DFT-PBEsol gives CrVO4-type indium orthophosphate (space group No. 63) a static dielectric constant κ of 9.1.